Calculated properties

LaYPd₂As₂ [P-3m1] | DFT-r2SCAN | N_5d(EF) of La in states/(eV·La atom): 0.53 | N_4f(EF) of La in states/(eV·La atom): 0.027 | N_4d(EF) of Y in states/(eV·Y atom): 0.17 | N_4d(EF) of Pd in states/(eV·Pd atom): 0.054 | N_4s(EF) of As in states/(eV·As atom): 0.004 | N_4p(EF) of As in states/(eV·As atom): 0.057
VCrCoGa [F-43m] | DFT-r2SCAN | N_3d(EF) of V in states/(eV·V atom): 1.24 | N_3d(EF) of Cr in states/(eV·Cr atom): 0.91 | N_3d(EF) of Co in states/(eV·Co atom): 1.57 | N_4s(EF) of Ga in states/(eV·Ga atom): 0.011 | N_4p(EF) of Ga in states/(eV·Ga atom): 0.085
Mg₃In₄Sn [C2/m] | DFT-r2SCAN | N_5s(EF) of In in states/(eV·In atom): 0.13 | N_5p(EF) of In in states/(eV·In atom): 0.37 | N_5s(EF) of Sn in states/(eV·Sn atom): 0.070 | N_5p(EF) of Sn in states/(eV·Sn atom): 0.45
TiNiRhIn [F-43m] | DFT-r2SCAN | N_3d(EF) of Ti in states/(eV·Ti atom): 0.40 | N_3d(EF) of Ni in states/(eV·Ni atom): 0.37 | N_4d(EF) of Rh in states/(eV·Rh atom): 0.36 | N_5s(EF) of In in states/(eV·In atom): 0.009 | N_5p(EF) of In in states/(eV·In atom): 0.14
Ac₂Pd₂Au [Cmmm] | DFT-r2SCAN | N_6d(EF) of Ac in states/(eV·Ac atom): 0.80 | N_5f(EF) of Ac in states/(eV·Ac atom): 0.14 | N_4d(EF) of Pd in states/(eV·Pd atom): 0.14 | N_5d(EF) of Au in states/(eV·Au atom): 0.071
CoVSe₄ [Pmn2₁] | r2SCAN+rVV10 | N_3d(EF) of Co in states/(eV·Co atom): 0.13 | N_3d(EF) of V in states/(eV·V atom): 0.71 | N_4p(EF) of Se in states/(eV·Se atom): 0.20
ScAlSi₂ [I-4m2] | DFT-r2SCAN | N_3d(EF) of Sc in states/(eV·Sc atom): 0.46 | N_3p(EF) of Al in states/(eV·Al atom): 0.068 | N_3p(EF) of Si in states/(eV·Si atom): 0.32
BaAu₅Sn₂ [Immm] | DFT-r2SCAN | N_5d(EF) of Ba in states/(eV·Ba atom): 0.39 | N_5d(EF) of Au in states/(eV·Au atom): 0.086 | N_5s(EF) of Sn in states/(eV·Sn atom): 0.079 | N_5p(EF) of Sn in states/(eV·Sn atom): 0.59
Ba₃Sr₃Ag₂In [P-62m] | DFT-r2SCAN | N_5d(EF) of Ba in states/(eV·Ba atom): 1.05 | N_4d(EF) of Sr in states/(eV·Sr atom): 0.84 | N_4d(EF) of Ag in states/(eV·Ag atom): 0.026 | N_5s(EF) of In in states/(eV·In atom): 0.012 | N_5p(EF) of In in states/(eV·In atom): 0.74
MgIr7 [Fm-3m] | DFT-r2SCAN | N_5d(EF) of Ir in states/(eV·Ir atom): 0.78
Y₇Fe₂Se₂ [Imm2] | DFT-r2SCAN | N_4d(EF) of Y in states/(eV·Y atom): 0.46 | N_3d(EF) of Fe in states/(eV·Fe atom): 0.29 | N_4p(EF) of Se in states/(eV·Se atom): 0.046
CoNi₂AuN [P4/mmm] | DFT-r2SCAN | N_3d(EF) of Co in states/(eV·Co atom): 0.57 | N_3d(EF) of Ni in states/(eV·Ni atom): 0.72 | N_5d(EF) of Au in states/(eV·Au atom): 0.059 | N_2p(EF) of N in states/(eV·N atom): 0.20